We ran PET-OMat-S (machine-learned potential) on Pb₂Co₃ in #166 and found that its B0 is 67 GPa.